DFT results

| Formula | Symmetry | Case | Functional | Remark | Initial-state N 1s core-level binding-energy shift relative to the perfect crystal (single atom 2.8 Å from the defect center, lower value of the 2 inequivalent sites at that distance) [eV] | Initial-state N 1s core-level binding energy shift relative to the pristine crystal for an atom 2.8 Å from the defect center (higher value of 2 inequivalent site types at that distance) [eV] | Initial-state ΔBE(N 1s) vs. defect-free crystal (single atom at r = 3.2 Å from defect center) [eV] |
|---|---|---|---|---|---|---|---|
| h-boron nitride | P6₃/mmc, no. 194 | Al on the B site paired with Be on the B site, at the measured lattice, charge -1 | r2SCAN | such values missed their lab check | -0.95 | -0.68 | -1.08 |